{"compound": "3C-SiC", "system": "Cd-on-Si substitution (Cd_Si), +1 charge state with 3 unpaired e⁻, excluding scattering by free carriers", "method": "HSE06 (partly with r2SCAN force constants) + T-matrix and Boltzmann transport", "remark": "the same calculation in r2SCAN missed its lab check on dopants that give free carriers; the defect's scattering is probably a little low; leaves out scattering by the defect's spin or reorientation; may not be converged in the phonon mesh; from a small supercell, whose images affect the defect strongly", "lattice thermal conductivity κL (300 K, 1e17 defects/cm³) [W/mK]": 536, "phonon heat conductivity for 1 × 10¹⁸ defects per cubic centimetre at 300 K [W/mK]": 507, "κL at 300 K with 1 × 10¹⁹ defects/cm³ [W/mK]": 404, "κ_latt(300 K) at a defect concentration of 1×10²⁰ cm⁻³ [W/mK]": 197}